Calculated properties

According to N12, the Cs2Sb(110) surface in Pnma, orthorhombic (8.8-Å-thick slab) (remark: doubtful: it includes the strain energy of another functional's geometry) has a surface energy of 0.17 J/m².

According to SOGGA, the (010) surface of La2ZnRhO6 in P21/c (11.3 Å film) (remark: doubtful: it includes the strain energy of another functional's geometry) has a surface energy of 1.26 J/m².

According to MACE-MPA-0 (machine-learned potential), the AgHfZr(100) surface in P4/nmm, tetragonal (7.7-Å-thick slab) has a surface energy of 1.54 J/m².

At the PET-MAD-S 1.6 (machine-learned potential) level, the Al3Ca2(100) surface in Fdd2, orthorhombic (7.6-Å-thick slab) shows a surface energy of 0.87 J/m².

At the DFT (PBEsol) level, the AgAl4Co2Ni(100) surface in Cmmm, orthorhombic (6.0-Å-thick slab) shows a surface energy of 1.95 J/m².

According to DFT (LDA), the AlGa2Mg3(010) surface in Ibam, orthorhombic (21.3-Å-thick slab) (remark: doubtful: it includes the strain energy of another functional's geometry) has a surface energy of 0.82 J/m².

Measurements on Al2O3 (phase not stated) find a mean surface energy of 0.905 J/m² (face). At the DFT (PBEsol) level, the Al2O3(010) surface in P2_1/c, monoclinic (18.0-Å-thick slab) shows a surface energy of 1.29 J/m².

According to hybrid DFT (HSE06), the AgCu7(100) surface in I4/mmm, tetragonal (9.1-Å-thick slab) (remark: doubtful: it includes the strain energy of another functional's geometry) has a surface energy of 1.25 J/m².